Q: What does DD-PBE0 on HSE06 geometries give for Al on Si's site next to Se on Si's site in diamond cubic Si (space group Fd-3m) (charge 0, spin 1/2, about C3v symmetry, nucleus: Si with 4 Si at 2.36 Å, 3.86 Å from the atom with the most spin, mean of 3 alike) (remark: probably depends on the cell's size; the isotropic part lacks core polarization)?
A: The isotropic part of the ²⁹Si hyperfine tensor is -10.7 MHz and the anisotropic part b of the silicon-29 hyperfine interaction (where A∥ = a + 2b) is -0.64 MHz.

Task: estimate the PBEsol on HSE06 geometries result for B on C's site next to B on C's site in 3C-SiC (space group F-43m) (3C polytype, charge +1, spin 1/2, about Cs symmetry, nucleus: Si with 3 C at 1.88 to 1.89 Å and 1 B at 1.94 Å, 1.94 Å from the atom with the most spin, mean of 2 alike) (remark: probably depends on the cell's size; the isotropic part lacks core polarization).
Answer: isotropic part of the ²⁹Si hyperfine tensor 5.67 MHz and anisotropic part b of the silicon-29 hyperfine interaction (where A∥ = a + 2b) -0.38 MHz